First-principles data

Formula, Symmetry, System, Theory, Remark, ⁹¹Zr Fermi contact term A_iso [MHz]
monoclinic zirconium dioxide, -, "point defect F_O, charge 0, spin 1/2, on the O site with 3 Zr at a mean 2.09 Å, about C1 symmetry, nucleus: Zr with 7 O at 2.03 to 2.29 Å, 3.95 Å from the atom with the most spin", PBEsol on HSE06 geometries, "hardly checked against measurements for such a metal; much of the isotropic part may be the PAW potential's error; the isotropic part is numerically unsure by about 3 MHz; the orbital term is left out, and may be large; the isotropic part lacks core polarization", 6.90
monoclinic ordered Hf₀.₅Zr₀.₅O₂, Pc, "point defect Al_Zr, polar orthorhombic phase, Hf and Zr in alternate (001) planes, charge 0, spin 1/2, about C1 symmetry, nucleus: Zr with 7 O at 2.00 to 2.47 Å, 2.47 Å from the atom with the most spin", PBEsol on HSE06 geometries, "a lower, rearranged state exists; the isotropic part is numerically unsure by about 3 MHz; the isotropic part lacks core polarization", 6.03